## ruthenium metal (Fm-3m, no. 225), (311) surface plane, slab thickness 16.0 Å, relaxed 1×1 surface cell, interlayer spacing at the cut 1.14 Å, Ru at a depth of 2.11 Å from the outermost atom
r²SCAN results
remark: r2SCAN probably overstates the clean faces' magnetism
vertical shift from the bulk lattice site (positive towards the vacuum): 0.01 Å
displacement parallel to the surface from the ideal bulk site: 0.01 Å
QTAIM atomic charge: 0.05 e
minimum Ru-Ru distance: 2.54 Å

## lone N atom on free-standing monolayer h-BN with one B vacancy whose 3 bordering atoms are exchanged for O, at the top of the permeation barrier
rev-vdW-DF2 on r2SCAN+rVV10 geometries results
remark: the highest hop lies on one face, not in the crossing; the top is a crossing of two spin states, not a saddle; changing places with one of the sheet's atoms may be far easier
total magnetic moment μ_tot (spin contribution): 1 μ_B
magnitude of the strongest oppositely oriented atomic moment, PAW-sphere integration: 0.14 μ_B
maximum atomic magnetic moment, absolute value integrated over the PAW sphere: 0.85 μ_B

## the reaction Rh(EtCp)(chd)* → Rh(EtCp)* + chd* on Rh(111) precovered with 1.3 (EtCp) per nm², 1.57 nm² cell, chd: 1,3-cyclohexadiene
harmonic transition-state theory on rev-vdW-DF2 results
remark: this method missed its lab check on clean surfaces' barriers; a lower path may have been missed; only an estimate, as no saddle converged; may be too fast, as any rise to the separated fragments isn't counted
log10(kf/s⁻¹) at 200 °C: -15.2
log10(kf/s⁻¹) at 300 °C: -10.2
log10(kf/s⁻¹) at 400 °C: -6.7
decadic logarithm of the reactive sticking coefficient at 300 °C in the absence of blocking by the layer: -17.4

## nitrogen on the oxygen site near the interface of a-Al2O3 on a-InGaZnO4, 2.7 Å into the amorphous InGaZnO4 from interface 2, at a site bonded to 1 Ga + 2 In + 1 Zn, Fermi level at the VBM of amorphous InGaZnO4, against N2 molecules and O2 molecules
HSE results
remark: one site in one model; includes a wider rearrangement of the stack; not checked against measurements
ΔHf (q = +2): -0.16 eV
ΔHf (q = +1): 1.94 eV
ΔHf (q = -1): 5.94 eV

## α-quartz SiO2 (P3221), Mg on Si's site next to Mg on Si's site, charge -1, spin 1/2, about C1 symmetry, nucleus: Si with 4 O at 1.60 to 1.70 Å, 2.63 Å from the atom with the most spin
HSE results
net spin within the atom's Voronoi cell: 0.003 electrons
atomic s spin population ρs (PAW sphere): -0.001 electrons
atomic p spin population ρp (PAW sphere): -0.002 electrons
d contribution to the site's PAW-sphere spin magnetisation: 0.002 electrons

## bare (110)-oriented W, band of the antisymmetric C-H stretch of CH2 bonded to C and Ru (2 modes per cell) at the reacting site after the step Ru(dmbd)(CO)3 → Ru(dmbd)(CO)2* + CO* (dmbd = 2,3-dimethylbutadiene), simulation cell of 1.1 nm²
rev-vdW-DF2 results
remark: the product may have lower forms
average length of the stretching bonds: 1.093 Å

## hydroxylated α-Al2O3(1-102), with 4.1 terminal OH and 4.1 bridging OH per nm², after adsorbing 6.6 HF per nm², removal of one surface atom as H2O(g), 1.22 nm² cell
RPBE//r2SCAN+rVV10 results
remark: not checked against measurements; a rebuilt layer, which a real surface needn't reach; an upper bound; the starting surface has a lower form
lowest-energy removal cost among the sites examined, any ligands taken off the surface: 0.36 eV

## Sb-for-Si substitution at a Si dangling bond with three N back-bonds near the interface of Si3N4 on polar GaN surfaces, 5.1 Å into amorphous Si3N4 from interface 2 (N face, (000-1), of GaN)
TASK results
remark: one site in one model; one charge is only metastable; the glass itself may hold the carrier; the carrier is trapped on other atoms nearby; the same calculation in HSE06 missed its lab check
E(+1/0) − EV, with EV of GaN: 0.30 eV

## TiN(111), with a full layer of NH in the places of the next N, Cl atom (bonded to Ti of the surface; accepting an H bond from N; one of 2 alike) of reacted Cl2 (split into 2 × Cl (on Ti)), coverage 1.08 per nm²
r2SCAN+rVV10 results
remark: an idealized termination; other products may be lower
Cl–Ti bond length to the surface: 2.39 Å
d(H···A) of the H-bond accepted from N: 2.45 Å
height relative to the topmost heavy atom of the surface before adsorption: 2.7 Å

## bixbyite indium sesquioxide (Ia-3, no. 206), Pt_In defect, S6 In site, +2 charge, spin-polarized with 1 unpaired electron(s)
r²SCAN results
remark: sensitive to a small gap between the defect's levels
minimum principal value of the onsite force-constant tensor Φii of the platinum atom: 33.2 eV/Å²
middle eigenvalue of the on-site force-constant matrix of Pt: 44.3 eV/Å²
Pt self-force constant along the stiffest principal axis: 45.4 eV/Å²

## C diffusion along the coincidence interface of Ru(0001) with β-Si3N4(0001), periodic interface cell with 25:3 surface cells, 30° between the lattices, Si3N4 strain 2.6% × 2.6%
RPBE results
remark: the same calculation in r2SCAN missed its lab check; an idealized interface
energy of the segregated solute minus that at its most stable site in bulk Ru: -1.17 eV

## H2O* on Ir(211) at an EtCp precoverage of 1.6 nm⁻², A = 1.82 nm²
optB88-vdW//rev-vdW-DF2 results
remark: the same calculation in rev-vdW-DF2 missed its lab check on clean surfaces
E_ads (negative if bound): -0.63 eV

## hydrolysis of the Si–H bond of the silicon cluster model Si(SiH3)3-H in water, no further explicit solvent waters, etchant at 1 M, direct pathway, no adduct
PBE0-D3(BJ)/SMD//B3LYP-D4 results
remark: this method missed its lab check; the change with temperature is unreliable
log10 of the per-bond transition state theory rate in s⁻¹ at 80 °C in pure H2O: -14.9
log10 of the per-bond transition state theory rate in s⁻¹ at 160 °C in pure H2O: -10.5

## fluorinated monoclinic HfO2(-111) surface (18.3 F/nm²), C atom (bonded to 3 H and N; one of 8 alike) of intact adsorbed Hf(NMe2)4, surface concentration Γ = 0.76 nm⁻²
r2SCAN ΔSCF on r2SCAN+rVV10 geometries results
remark: not checked against measurements; the surface is metastable, as it has a lower form; a bond of the surface opens
core-level C 1s binding-energy shift relative to C bonded to 3 H and N in gaseous Hf(NMe2)4, a mean over 8 such atoms: 1.39 eV
initial state contribution to the C 1s XPS shift relative to C bonded to 3 H and N in Hf(NMe2)4 vapour, mean of 8 such atoms: 2.33 eV
final-state relaxation contribution to the C 1s BE shift with respect to C bonded to 3 H and N in the gas-phase tetrakis(dimethylamido)hafnium molecule, averaged over 8 such atoms: -0.94 eV

## amorphous In-Ga mixed oxide with a molar In-to-Ga ratio of 2:1, In atom (bonded to 6 O; 3.31 Å from the defect) at an O vacancy holding one H (charge +1; as H on metal; the missing O was bonded to 1 In and 2 Ga; nearest metals Ga at 1.8 Å, Ga at 2.0 Å, In at 2.6 Å, In at 3.3 Å and In at 3.3 Å)
r²SCAN results
remark: not checked against measurements; a learned potential made the glass; without the cell's charged background, about 0.2 eV higher per unit of positive charge; with the core hole its sign may differ
initial-state In 1s core-level shift (CLS) from the mean In binding energy in the defect-free film: 0.31 eV
initial-state In 1s core-level binding energy shift relative to the same atom in the defect-free structure: 0.13 eV

## N_C–H complex near the interface between SiO2 and the polar faces of 4H-SiC, depth 3.9 Å in the 4H-SiC, SiO2 on Si-face (0001), interface 1
HSE results
remark: one site in one model; the passivant doesn't stay bonded at the defect; its depth differs with its charge
total spin magnetic moment (q = +2): 0.00 μ_B

## Ge(111) with a single hydrogen atom chemisorbed on each first-layer germanium atom, etch step (*Ge)SiF3 + HF(g) + H2O(g) → *GeH + H2O(g) + SiF4(g) (HF breaking the last Si-Ge back bond, with H2O as the proton's relay), in-plane cell area of 1.25 nm²
r2SCAN+rVV10 results
ZPE contribution to E_coads of both molecules before reaction: 0.17 eV

## ordered Hf0.5Zr0.5O2 (Pc, no. 7), Ta_Hf–Mg_Hf complex, polar orthorhombic phase, Hf and Zr in alternate (001) planes, charge 0, spin 1/2, about C1 symmetry, nucleus: O with 2 Zr at 2.05 to 2.13 Å and 1 Hf at 2.15 Å, 2.8 Å from the atom with the most spin
HSE results
¹⁷O principal hyperfine coupling constant (smallest in magnitude): -1.11 MHz
¹⁷O HFC principal value Aii (second largest in magnitude): -1.21 MHz
oxygen-17 hyperfine interaction tensor eigenvalue farthest from zero: -13.1 MHz
core spin-polarisation contribution to A_iso(¹⁷O): 3.08 MHz

## reaction Co(EtCp)* → Co(cyclo[C(CHCH3)CHCHCHCH])* + H* on Co/Si-terminated CoSi2(110)
harmonic transition-state theory on RPBE//rev-vdW-DF2 results
remark: the surface itself rearranges
log10 of the reverse rate constant in s⁻¹ at 300 °C, per site at unit coverages: 8.8

## Si–O bond cleavage in SiF3-OSi(OH)3 (a cluster model of SiO2) by OH⁻ in aqueous solution, extra explicit waters: 4, etchant: 1 M, mechanism: associative
LC-ωPBE-D3(BJ)/SMD//B3LYP-D4 results
remark: this method missed its lab check; the change with temperature is unreliable
decadic logarithm of the Eyring–Polanyi rate per bond in s⁻¹ at 80 °C with etchant at 1 mol dm⁻³: 3.3

## rhombohedral lanthanum aluminum oxide, Mg_Al defect, overall spin moment 1 μB when the defect charge is 0, 0 μB when it is -1
DD-r2SCAN results
remark: from an extrapolated curve; such values missed their lab check
relaxation energy in charge state 0, from the equilibrium geometry of charge state -1: 1.00 eV
Huang-Rhys parameter for charge state 0, from the relaxed geometry of charge state -1: 28

## WCl6(ads) → WCl5(ads) + Cl(ads) on Si-terminated tetragonal WSi2(112), N(CH3)2-precovered at 3.2 nm⁻², A = 1.24 nm²
r2SCAN+rVV10//rev-vdW-DF2 results
remark: the same calculation in rev-vdW-DF2 missed its lab check on clean surfaces' barriers; any barrier to entering the layer is left out
apparent activation energy relative to the gas-phase reactant: -2.60 eV

## O vacancy with added S near the amorphous HfO2/amorphous In3GaZn2O8 interface, a-HfO2 side of interface 1, d = 0.1 Å
HISS results
remark: one site in one model; a lower state of another sort isn't counted; a lower structure may be missing; includes a wider rearrangement of the stack; not checked against measurements
energy released on binding a free S atom, with the Fermi level at the valence-band maximum of amorphous In3GaZn2O8: 8.92 eV
sulfur binding energy (positive when bound, relative to the free atom) for a midgap Fermi level in amorphous In3GaZn2O8: 2.55 eV

## hydroxylated hexagonal La2O3(0001), with 10.0 OH per nm², band of the O-H stretch of weakly hydrogen-bonded OH bonded to three La (the lower in wavenumber of 2 such; one mode per cell), 1.2 nm² cell
r2SCAN+rVV10 results
remark: one of several forms of this termination
average length of the stretching bonds: 0.966 Å
longitudinal Cartesian force constant between the bonded atoms: 47.6 eV/Å²
H···O hydrogen bond distance: 2.23 Å

## magnesia (Fm-3m, no. 225), under [100] uniaxial tensile stress
GGA-PBEsol results
remark: past the first instability in r2SCAN
Cauchy stress at 10% tensile strain: 14.0 GPa

## P21/c ZrO2 with 6.25% of the cations replaced by Ba, charge-balanced by O vacancies at 3.12% site concentration, coherent with the (001) plane of the polar phase at -2% biaxial strain, in its own most stable orientation, one SQS supercell (Zr30Ba2O62)
r²SCAN results
remark: not checked against measurements
energy relative to the polar o-phase (Pca2_1) film: -17.0 meV per formula unit

## the reaction AlBrI2* → AlI2* + Br* on Al-terminated D023-ZrAl3(110)
rev-vdW-DF2 results
Al-Br bond length in the transition state (breaking bond): 2.96 Å
TS imaginary mode frequency with a frozen slab (absolute value): 44 cm-1
net Bader charge on the adsorbate in the activated complex: -1.32 e
ZPE difference between transition state and initial state: -0.01 eV

## amorphous Ga-Zn mixed oxide with a molar Ga-to-Zn ratio of 1:1, Zn atom (bonded to 5 O; to 4 O without the defect; 3.59 Å from the defect) at interstitial H (charge -1; as a hydroxyl; nearest metals Zn at 2.4 Å, Ga at 2.5 Å, Ga at 2.6 Å, Zn at 2.7 Å and Ga at 3.0 Å)
r²SCAN results
remark: such values missed their lab check; a learned potential made the glass; metals trap two of the electrons; includes a lasting rearrangement of the glass
⁶⁷Zn quadrupolar coupling constant C_Q: 29.0 MHz
quadrupolar asymmetry parameter ηQ: 0.34

## antipolar o-Hf0.5Zr0.5O2 (Pbca) with 12.5% Sc cation substitution compensated by 3.12% vacancies on the O sublattice, coherent with the (111) plane of the polar phase at -2% biaxial strain, in its own most stable orientation, one SQS supercell (Hf14Zr14Sc4O62)
r2SCAN+rVV10 results
effective number of nearest neighbors of Sc: 6.4
average length of bonds to Sc: 2.124 Å
effective number of nearest neighbors of Hf: 6.7
average length of bonds to Hf: 2.113 Å
effective number of nearest neighbors of Zr: 6.6
average length of bonds to Zr: 2.127 Å

## fluorinated β-Ga2O3(010), with 11.6 F per nm², ligand transfer F* + AlCl(CH3)2 → Cl* + AlF(CH3)2, which hands Cl to a top Ga atom (originally bonded to 3 F and 2 O; already with 2 Cl in place of as many F), 1.37 nm² cell
r2SCAN+rVV10 results
remark: not checked against measurements; other bonds change too; the ligand ends on another atom; the surface is metastable, as it has a lower form
energy change from the most tightly bound state found to the separated products: 2.35 eV

## V at the coincidence interface of Cu(111) with N-terminated WC-type TaN(0001), one solute atom per 0.66 nm², matched at 4:3 surface cells, rotated by 30°, TaN strained by -0.6% and -0.6%
r²SCAN results
remark: not checked against measurements; an idealized interface, with no sites tried inside the TaN; the two sides sheared, so it depends on the coverage
minimum segregation energy over all sites, relative to a substitutional site in bulk Cu (negative if bound): -2.68 eV

## Si (Fd-3m), Ge on Si's site at the perfect 60° dislocation, Burgers vector 1/2⟨110⟩, line along ⟨110⟩, glide plane (111), core structure: glide set, with a 5/7 ring and its core atoms paired along the line, one defect per 15.4 Å of line
HSE06 on r2SCAN geometries results
remark: the same calculation in r2SCAN missed its lab check
binding energy to the dislocation in charge state 0 (positive = attractive): 0.17 eV